Relaxed structures from a DFT study of S on Ge's site at the 30° Shockley partial in Ge (Fd-3m)

They can include metastable forms and reference structures, such as a clean host or a free molecule. Learned potentials proposed many of the starting structures, and made any amorphous part.

The defect in the perfect supercell (Ge575S, charge -2), relaxed in r2SCAN:
576
Lattice="20.8635 -19.6703 0 20.8635 19.6703 0 0 0 16.0607" pbc="T T T"
Ge 23.178 -16.396 -0.001
Ge 23.178 -13.937 0.002
Ge 25.494 -13.121 0.006
Ge 18.546 -10.655 0
Ge 25.494 -10.663 0.009
Ge 20.864 -9.834 0.003
Ge 27.805 -9.839 0.016
Ge 20.865 -7.376 0.004
Ge 16.227 -6.556 0.001
Ge 23.183 -6.556 0.008
Ge 16.23 -4.098 0.001
Ge 23.19 -4.097 0.004
Ge 11.591 -3.278 -0.001
Ge 18.549 -3.278 0.002
Ge 25.51 -3.281 0.002
Ge 11.592 -0.82 0.001
Ge 18.549 -0.819 0.002
Ge 25.511 -0.822 0
Ge 6.951 -0.003 -0.001
Ge 13.911 0 0.002
Ge 20.868 0.001 0.001
Ge 6.952 2.453 0.002
Ge 13.911 2.458 0.002
Ge 9.27 3.27 0.005
Ge 16.228 3.283 0.001
Ge 9.268 5.724 0.011
Ge 11.588 6.532 0.013
Ge 11.577 8.982 0.033
Ge 13.917 9.72 -0.001
Ge 27.721 -7.381 0.059
Ge 30.014 -6.576 0.088
Ge 13.888 12.142 0.21
Ge 33.602 -4.114 1.944
Ge 19.7 -16.396 2.002
Ge 19.701 -13.937 2.005
Ge 26.658 -13.936 2.014
Ge 15.067 -13.114 2.001
Ge 22.018 -13.117 2.009
Ge 15.068 -10.655 2.004
Ge 22.019 -10.659 2.012
Ge 28.973 -10.656 2.021
Ge 10.43 -9.835 2.001
Ge 17.386 -9.834 2.007
Ge 24.335 -9.838 2.018
Ge 31.289 -9.834 2.033
Ge 10.431 -7.376 2.002
Ge 17.387 -7.376 2.009
Ge 24.304 -7.38 2.038
Ge 31.278 -7.377 2.05
Ge 12.75 -6.556 2.005
Ge 19.705 -6.556 2.012
Ge 5.792 -4.096 2
Ge 12.752 -4.098 2.006
Ge 19.709 -4.098 2.01
Ge 26.673 -4.098 2.01
Ge 8.111 -3.279 2.004
Ge 15.07 -3.278 2.008
Ge 22.028 -3.278 2.011
Ge 29.005 -3.296 1.985
Ge 35.922 -3.294 1.982
Ge 1.154 -0.822 1.998
Ge 8.113 -0.821 2.006
Ge 15.071 -0.82 2.009
Ge 22.028 -0.819 2.008
Ge 28.993 -0.834 2
Ge 35.923 -0.832 1.986
Ge 3.473 -0.002 2.004
Ge 10.431 -0.002 2.009
Ge 17.39 0 2.009
Ge 24.348 -0.001 2.006
Ge 31.317 -0.027 1.966
Ge 38.242 -0.008 1.993
Ge 31.301 2.439 1.989
Ge 3.476 2.456 2.006
Ge 10.432 2.454 2.012
Ge 17.388 2.458 2.007
Ge 24.345 2.458 2.004
Ge 38.246 2.451 1.997
Ge 5.794 3.276 2.01
Ge 12.752 3.27 2.015
Ge 19.705 3.281 2.006
Ge 26.664 3.276 2
Ge 33.614 3.274 1.993
Ge 12.751 5.724 2.021
Ge 19.701 5.741 2.003
Ge 26.66 5.735 2
Ge 33.613 5.733 2
Ge 15.073 6.535 2.024
Ge 8.112 6.555 2.017
Ge 22.02 6.56 2.002
Ge 28.978 6.558 1.998
Ge 15.073 8.988 2.033
Ge 22.015 9.02 1.998
Ge 28.975 9.016 1.999
Ge 17.377 9.843 1.997
Ge 24.334 9.837 1.999
Ge 17.324 12.307 1.958
Ge 24.332 12.296 1.995
Ge 19.664 13.114 1.983
Ge 26.651 13.117 1.998
Ge 19.689 15.574 1.984
Ge 22.011 16.389 1.996
Ge 26.605 -6.556 2.063
Ge 33.609 -6.574 2.158
Ge 20.861 -17.214 4.01
Ge 23.179 -16.393 4.014
Ge 16.224 -13.937 4.009
Ge 23.181 -13.935 4.017
Ge 18.542 -13.116 4.013
Ge 25.498 -13.114 4.021
Ge 11.589 -10.655 4.009
Ge 18.543 -10.657 4.016
Ge 25.498 -10.655 4.025
Ge 13.908 -9.834 4.011
Ge 20.86 -9.836 4.02
Ge 27.815 -9.834 4.031
Ge 13.909 -7.376 4.013
Ge 20.849 -7.377 4.029
Ge 27.806 -7.375 4.048
Ge 9.27 -6.555 4.008
Ge 16.228 -6.556 4.017
Ge 23.16 -6.555 4.041
Ge 9.274 -4.097 4.011
Ge 16.23 -4.098 4.016
Ge 23.188 -4.096 4.02
Ge 30.143 -4.106 4.012
Ge 37.083 -4.097 3.997
Ge 4.632 -3.279 4.008
Ge 11.592 -3.278 4.014
Ge 18.549 -3.28 4.017
Ge 25.509 -3.278 4.017
Ge 32.467 -3.295 3.974
Ge 4.635 -0.82 4.011
Ge 11.593 -0.821 4.016
Ge 18.55 -0.822 4.016
Ge 25.507 -0.82 4.015
Ge 32.452 -0.832 3.994
Ge 39.403 -0.823 4.003
Ge 6.954 -0.001 4.014
Ge 13.912 -0.002 4.018
Ge 20.867 0.001 4.016
Ge 27.828 -0.007 4.006
Ge 34.77 -0.009 3.998
Ge 6.956 2.458 4.017
Ge 13.913 2.454 4.022
Ge 20.865 2.46 4.013
Ge 27.824 2.453 4.007
Ge 34.769 2.451 4.003
Ge 9.274 3.279 4.02
Ge 16.233 3.271 4.021
Ge 23.184 3.28 4.011
Ge 30.142 3.273 3.996
Ge 37.087 3.274 4.005
Ge 9.275 5.738 4.024
Ge 16.232 5.726 4.029
Ge 23.18 5.739 4.009
Ge 30.135 5.734 4.003
Ge 11.595 6.556 4.027
Ge 18.544 6.563 4.012
Ge 25.499 6.558 4.007
Ge 32.453 6.557 4.006
Ge 11.594 9.015 4.033
Ge 18.537 9.025 4.009
Ge 25.496 9.017 4.006
Ge 13.914 9.833 4.039
Ge 20.857 9.839 4.007
Ge 27.813 9.841 4.004
Ge 20.84 12.299 3.994
Ge 27.815 12.298 4.003
Ge 16.228 13.113 4.014
Ge 23.166 13.114 3.999
Ge 23.176 15.573 4.003
Ge 18.54 16.388 4
Ge 20.858 19.667 4.007
Ge 30.125 -6.567 4.055
Ge 13.917 12.292 4.128
Ge 19.702 -16.393 6.018
Ge 19.704 -13.934 6.02
Ge 26.662 -13.931 6.028
Ge 15.066 -13.113 6.017
Ge 22.021 -13.113 6.024
Ge 15.067 -10.655 6.019
Ge 22.023 -10.654 6.028
Ge 28.983 -10.65 6.036
Ge 10.429 -9.832 6.015
Ge 17.385 -9.834 6.024
Ge 24.341 -9.834 6.033
Ge 10.43 -7.375 6.016
Ge 17.383 -7.376 6.029
Ge 24.339 -7.374 6.04
Ge 12.748 -6.555 6.02
Ge 19.7 -6.556 6.037
Ge 5.796 -4.097 6.014
Ge 12.751 -4.097 6.021
Ge 19.709 -4.098 6.026
Ge 26.667 -4.096 6.028
Ge 33.611 -4.096 6.002
Ge 8.114 -3.278 6.018
Ge 15.07 -3.279 6.024
Ge 22.028 -3.277 6.028
Ge 28.988 -3.282 6.022
Ge 35.932 -3.283 6.011
Ge 1.158 -0.82 6.015
Ge 8.116 -0.819 6.021
Ge 15.072 -0.822 6.025
Ge 22.027 -0.818 6.024
Ge 28.984 -0.822 6.018
Ge 35.926 -0.823 6.01
Ge 3.476 0.001 6.018
Ge 10.434 0.001 6.024
Ge 17.392 -0.004 6.024
Ge 24.346 0 6.023
Ge 31.302 -0.001 6.005
Ge 38.245 -0.003 6.013
Ge 3.478 2.459 6.021
Ge 10.436 2.459 6.027
Ge 17.392 2.451 6.026
Ge 24.343 2.459 6.018
Ge 31.293 2.458 6.007
Ge 38.247 2.456 6.014
Ge 5.796 3.28 6.024
Ge 12.754 3.279 6.028
Ge 19.707 3.282 6.021
Ge 26.662 3.277 6.014
Ge 33.613 3.277 6.011
Ge 12.755 5.737 6.034
Ge 19.703 5.742 6.021
Ge 26.659 5.737 6.014
Ge 33.611 5.736 6.013
Ge 8.117 6.561 6.032
Ge 15.074 6.555 6.035
Ge 22.022 6.56 6.017
Ge 28.973 6.567 6.006
Ge 15.068 9.012 6.044
Ge 22.018 9.019 6.016
Ge 28.972 9.023 6.009
Ge 10.439 9.839 6.044
Ge 17.385 9.839 6.024
Ge 24.337 9.837 6.014
Ge 17.39 12.299 6.019
Ge 24.334 12.296 6.007
Ge 19.706 13.114 6.016
Ge 26.654 13.115 6.011
Ge 19.701 15.574 6.01
Ge 22.019 16.392 6.013
Ge 31.297 -7.372 6.058
Ge 26.657 -6.555 6.055
Ge 33.615 -6.555 6.104
Ge 20.864 -17.211 8.026
Ge 23.182 -16.39 8.028
Ge 16.227 -13.932 8.024
Ge 23.185 -13.931 8.031
Ge 18.545 -13.111 8.028
Ge 25.503 -13.109 8.036
Ge 11.589 -10.652 8.022
Ge 18.547 -10.653 8.031
Ge 25.508 -10.65 8.039
Ge 13.907 -9.832 8.026
Ge 20.865 -9.833 8.035
Ge 27.826 -9.829 8.046
Ge 13.905 -7.375 8.028
Ge 20.87 -7.374 8.041
Ge 9.269 -6.556 8.024
Ge 16.223 -6.555 8.033
Ge 9.273 -4.098 8.027
Ge 16.23 -4.097 8.031
Ge 23.191 -4.095 8.036
Ge 30.152 -4.094 8.03
Ge 37.085 -4.096 8.026
Ge 4.638 -3.276 8.021
Ge 11.591 -3.278 8.029
Ge 18.549 -3.278 8.033
Ge 25.511 -3.279 8.039
Ge 32.469 -3.271 8.013
Ge 4.639 -0.817 8.025
Ge 11.593 -0.82 8.031
Ge 18.55 -0.821 8.033
Ge 25.508 -0.819 8.03
Ge 32.452 -0.813 8.016
Ge 39.407 -0.82 8.021
Ge -0.002 0.001 8.023
Ge 6.956 0.003 8.028
Ge 13.912 -0.001 8.032
Ge 20.867 0.002 8.031
Ge 27.827 -0.001 8.027
Ge 34.774 0 8.021
Ge 6.959 2.462 8.031
Ge 13.914 2.456 8.034
Ge 20.866 2.462 8.029
Ge 27.821 2.459 8.022
Ge 34.772 2.458 8.019
Ge 9.277 3.283 8.034
Ge 16.233 3.275 8.031
Ge 23.185 3.28 8.027
Ge 30.132 3.298 8.008
Ge 37.09 3.28 8.022
Ge 9.28 5.742 8.039
Ge 16.229 5.733 8.042
Ge 23.181 5.739 8.026
Ge 30.131 5.751 8.011
Ge 11.598 6.564 8.042
Ge 18.544 6.562 8.029
Ge 25.5 6.558 8.023
Ge 32.452 6.561 8.02
Ge 18.54 9.022 8.036
Ge 25.497 9.017 8.023
Ge 20.86 9.839 8.025
Ge 27.815 9.837 8.022
Ge 20.868 12.298 8.024
Ge 27.813 12.295 8.021
Ge 16.229 13.114 8.026
Ge 23.184 13.115 8.019
Ge 23.186 15.574 8.019
Ge 18.541 16.391 8.018
Ge 27.835 -7.37 8.058
Ge 23.191 -6.554 8.051
Ge 30.156 -6.554 8.071
Ge 11.603 9.024 8.051
Ge 13.922 9.847 8.056
Ge 13.906 12.308 8.101
Ge 19.705 -16.388 10.033
Ge 19.707 -13.93 10.035
Ge 26.667 -13.928 10.042
Ge 15.068 -13.108 10.031
Ge 22.025 -13.109 10.039
Ge 15.068 -10.651 10.033
Ge 22.028 -10.65 10.042
Ge 28.996 -10.646 10.05
Ge 10.43 -9.835 10.032
Ge 17.386 -9.831 10.037
Ge 24.347 -9.83 10.047
Ge 10.428 -7.377 10.033
Ge 17.386 -7.374 10.039
Ge 12.746 -6.556 10.036
Ge 19.703 -6.554 10.043
Ge 5.794 -4.096 10.031
Ge 12.751 -4.098 10.037
Ge 19.71 -4.096 10.041
Ge 26.682 -4.093 10.046
Ge 33.603 -4.099 10.017
Ge 8.113 -3.277 10.034
Ge 15.069 -3.278 10.039
Ge 22.028 -3.276 10.042
Ge 29.005 -3.282 10.048
Ge 35.928 -3.282 10.038
Ge 1.162 -0.816 10.03
Ge 8.115 -0.819 10.036
Ge 15.071 -0.82 10.04
Ge 22.028 -0.817 10.039
Ge 28.991 -0.819 10.033
Ge 35.931 -0.823 10.029
Ge 3.478 0.004 10.032
Ge 10.433 0.002 10.039
Ge 17.39 -0.001 10.04
Ge 24.348 0.001 10.039
Ge 31.296 0.035 10.014
Ge 38.247 0.002 10.029
Ge 3.482 2.462 10.036
Ge 10.436 2.461 10.041
Ge 17.39 2.456 10.04
Ge 24.345 2.459 10.035
Ge 31.29 2.483 10.009
Ge 38.251 2.461 10.03
Ge 5.799 3.283 10.039
Ge 12.755 3.28 10.04
Ge 19.706 3.281 10.037
Ge 26.664 3.278 10.033
Ge 33.614 3.286 10.025
Ge 12.76 5.737 10.045
Ge 19.702 5.741 10.037
Ge 26.66 5.737 10.031
Ge 33.614 5.742 10.026
Ge 8.121 6.565 10.046
Ge 15.072 6.575 10.042
Ge 22.021 6.56 10.034
Ge 28.978 6.558 10.029
Ge 22.018 9.019 10.034
Ge 28.974 9.016 10.03
Ge 17.37 9.85 10.034
Ge 24.337 9.837 10.031
Ge 17.376 12.312 10.045
Ge 24.339 12.296 10.03
Ge 19.697 13.115 10.024
Ge 26.657 13.115 10.031
Ge 19.712 15.576 10.023
Ge 22.026 16.394 10.024
Ge 24.364 -7.371 10.059
Ge 31.372 -7.358 10.053
Ge 26.691 -6.554 10.076
Ge 15.049 9.033 10.082
Ge 10.448 9.851 10.061
Ge 33.702 -6.559 10.154
Ge 20.865 -19.663 12.036
Ge 20.869 -17.204 12.041
Ge 23.185 -16.385 12.042
Ge 16.23 -13.928 12.037
Ge 23.189 -13.926 12.046
Ge 18.548 -13.108 12.043
Ge 25.506 -13.106 12.049
Ge 11.59 -10.656 12.04
Ge 18.548 -10.651 12.044
Ge 13.908 -9.835 12.042
Ge 20.866 -9.831 12.049
Ge 13.908 -7.377 12.044
Ge 20.864 -7.374 12.048
Ge 9.27 -6.556 12.041
Ge 16.226 -6.556 12.047
Ge 9.272 -4.097 12.042
Ge 16.23 -4.098 12.047
Ge 23.191 -4.095 12.048
Ge 30.202 -4.065 12.05
Ge 37.112 -4.101 12.037
Ge 4.633 -3.278 12.039
Ge 11.591 -3.277 12.044
Ge 18.549 -3.278 12.048
Ge 25.512 -3.279 12.05
Ge 32.516 -3.227 12.043
Ge 4.635 -0.819 12.04
Ge 11.592 -0.819 12.046
Ge 18.549 -0.82 12.048
Ge 25.51 -0.82 12.045
Ge 32.45 -0.789 12.009
Ge 39.415 -0.811 12.036
Ge 6.954 0.001 12.044
Ge 13.911 0.001 12.047
Ge 20.868 0.001 12.047
Ge 27.831 -0.005 12.044
Ge 34.775 0.012 12.034
Ge 6.958 2.459 12.046
Ge 13.912 2.458 12.048
Ge 20.866 2.461 12.045
Ge 27.825 2.455 12.039
Ge 34.777 2.464 12.029
Ge 9.275 3.284 12.049
Ge 16.23 3.28 12.045
Ge 23.185 3.28 12.043
Ge 30.143 3.277 12.035
Ge 37.094 3.287 12.037
Ge 16.225 5.736 12.044
Ge 23.181 5.739 12.041
Ge 30.136 5.735 12.037
Ge 11.603 6.569 12.049
Ge 18.541 6.565 12.043
Ge 25.5 6.557 12.04
Ge 32.455 6.556 12.038
Ge 11.659 9.025 12.036
Ge 18.532 9.025 12.04
Ge 25.497 9.017 12.039
Ge 20.854 9.84 12.039
Ge 27.815 9.837 12.038
Ge 13.917 10.03 12.042
Ge 20.855 12.3 12.034
Ge 27.814 12.296 12.039
Ge 16.12 13.107 12.001
Ge 23.175 13.114 12.036
Ge 23.178 15.574 12.036
Ge 18.548 16.401 12.021
Ge 25.511 -10.644 12.054
Ge 27.833 -9.825 12.056
Ge 27.886 -7.362 12.086
Ge 23.181 -6.554 12.052
Ge 30.234 -6.535 12.07
Ge 9.283 5.743 12.052
Ge 13.729 12.542 12.408
Ge 33.725 -4.385 13.852
Ge 19.717 -16.371 14.048
Ge 19.716 -13.918 14.05
Ge 15.068 -13.114 14.047
Ge 15.068 -10.656 14.05
Ge 10.43 -9.835 14.047
Ge 10.43 -7.376 14.049
Ge 5.793 -4.097 14.047
Ge 8.111 -3.278 14.05
Ge 35.9 -3.233 13.993
Ge 1.154 -0.822 14.044
Ge 28.996 -0.829 14.049
Ge 35.958 -0.794 14.034
Ge 3.471 -0.003 14.048
Ge 31.317 -0.01 14.044
Ge 38.262 0.033 14.038
Ge 31.299 2.448 14.043
Ge 38.269 2.481 14.041
Ge 26.665 3.276 14.048
Ge 33.616 3.275 14.042
Ge 19.701 5.742 14.049
Ge 26.66 5.735 14.047
Ge 33.614 5.733 14.045
Ge 15.067 6.568 14.047
Ge 22.02 6.561 14.049
Ge 28.978 6.558 14.044
Ge 15.05 9.023 13.992
Ge 22.015 9.02 14.046
Ge 28.975 9.016 14.046
Ge 17.368 9.85 14.046
Ge 24.335 9.837 14.046
Ge 17.353 12.311 13.98
Ge 24.333 12.296 14.045
Ge 19.678 13.115 14.035
Ge 26.652 13.115 14.047
Ge 19.695 15.574 14.032
Ge 22.014 16.39 14.043
Ge 26.65 -13.946 14.058
Ge 22.031 -13.102 14.054
Ge 28.957 -10.684 14.066
Ge 22.03 -10.646 14.056
Ge 17.386 -9.835 14.052
Ge 24.346 -9.828 14.061
Ge 17.387 -7.376 14.054
Ge 24.344 -7.371 14.056
Ge 12.748 -6.556 14.051
Ge 19.705 -6.556 14.057
Ge 26.659 -6.553 14.066
Ge 12.751 -4.097 14.052
Ge 19.71 -4.098 14.056
Ge 26.677 -4.095 14.056
Ge 15.07 -3.277 14.054
Ge 22.029 -3.278 14.056
Ge 29.002 -3.29 14.054
Ge 8.113 -0.82 14.051
Ge 15.071 -0.819 14.055
Ge 22.029 -0.819 14.054
Ge 10.431 0 14.054
Ge 17.389 0.002 14.055
Ge 24.349 -0.001 14.053
Ge 3.473 2.454 14.05
Ge 10.434 2.458 14.056
Ge 17.387 2.46 14.054
Ge 24.345 2.458 14.05
Ge 5.79 3.269 14.054
Ge 12.752 3.279 14.056
Ge 19.705 3.283 14.052
Ge 12.753 5.737 14.056
Ge 8.102 6.534 14.063
Ge 10.433 9.719 14.052
Ge 31.121 -7.532 14.181
S 32.943 -6.655 15.21
Ge 32.556 -3.378 15.88
Ge 30.193 -4.115 16.044
Ge 37.054 -4.068 15.999
Ge 32.471 -0.905 16.026
Ge 39.402 -0.823 16.042
Ge 34.766 -0.013 16.035
Ge 34.773 2.446 16.049
Ge 30.142 3.276 16.049
Ge 37.09 3.275 16.048
Ge 18.533 9.023 16.047
Ge 20.842 12.299 16.043
Ge 16.165 13.133 15.974
Ge 18.522 16.385 16.036
Ge 20.862 -17.214 16.055
Ge 16.227 -13.937 16.055
Ge 18.545 -13.113 16.057
Ge 11.59 -10.656 16.054
Ge 13.908 -9.835 16.057
Ge 13.909 -7.376 16.058
Ge 9.27 -6.556 16.056
Ge 9.272 -4.098 16.057
Ge 4.63 -3.279 16.054
Ge 4.632 -0.821 16.056
Ge 27.832 -0.008 16.055
Ge 41.719 -0.003 16.052
Ge 20.866 2.461 16.059
Ge 27.825 2.452 16.055
Ge 23.185 3.279 16.057
Ge 16.223 5.742 16.058
Ge 23.18 5.739 16.056
Ge 30.136 5.735 16.052
Ge 18.541 6.564 16.058
Ge 25.5 6.557 16.054
Ge 32.455 6.556 16.052
Ge 25.496 9.016 16.053
Ge 20.852 9.84 16.052
Ge 27.815 9.837 16.053
Ge 27.814 12.295 16.053
Ge 23.166 13.114 16.051
Ge 23.175 15.573 16.05
